Computed values

a free-standing (001) film of 6 cation layers cut from monoclinic (P21/c) Hf0.5Zr0.5O2, Hf and Zr in alternate planes, with 1 × (O replaced by 2 F) on each face per 27 Å² cell by r2SCAN+rVV10 (remark: not checked against measurements; the k-mesh can miss a band edge) -> ionisation energy I measured to the upper of the slab's two vacuum levels 7.56 eV, ionisation energy on the lower-vacuum-level side 7.48 eV, electron affinity χ on the side with the higher vacuum level 3.35 eV, electron affinity (EA) on the lower-vacuum-level side 3.27 eV, calculated electronic band gap (counting any surface states) 4.21 eV